DFT results

[r2SCAN meta-GGA] LaTi2Ga4 [I4/mmm, #139]: modulus of rigidity (G) = 30.0 GPa, Young's modulus E = 81.2 GPa, Poisson ratio (ν) = 0.35, density = 6.47 g/cm³, bulk modulus = 90.6 GPa, universal anisotropy index (5G_V/GR + KV/KR − 6) = 5.8